[PET-MAD-S 1.6+D3(BJ) (machine-learned potential)] ordered In₀.₅Al₀.₅N (space group P3m1): ΔE_f = -0.81 eV/atom
[DFT (LDA)] ordered Hf₀.₅Zr₀.₅Se₂ (space group P2₁/m), ultrathin sheet, 2-layer slab: cleavage energy E_cl = 0.32 J/m^2
[DFT-PBEsol] Al₆As₂PSb₃(010) surface (space group Cm), thickness t = 12.5 Å: computed direct band gap = 1.067 eV
[DFT-PBEsol] VTiO₄ (space group Pmn2₁): lattice parameter along the a axis = 3.723 angstrom, unit-cell parameter b = 5.903 angstrom, c lattice constant = 8.788 angstrom, ρ = 2.800 g/cc, average nearest-neighbour interatomic distance = 1.799 angstrom, smallest interatomic separation = 1.708 angstrom
[PBE+D3(BJ)] ZrSeTe (space group P3m1), sheet, 5 layers: electronic density of states near the Fermi level (within about 0.2 eV) = 0.256 states/eV per atom
[hybrid DFT (HSE06)] Mg₃SSeTe(100) surface (space group Imm2), thickness t = 8.5 Å: computed E_gap = 3.05 eV
[SevenNet-0 (machine-learned potential)] CaH2 (space group Fm-3m), (110) surface, 22.8 Å film: γ_surf = 0.59 J/m^2
[PET-OMAD-S (machine-learned potential)] magnesium ditantalate(001) surface (space group P4₂/mnm), thickness t = 18.4 Å: γ_surf = 2.23 J/m^2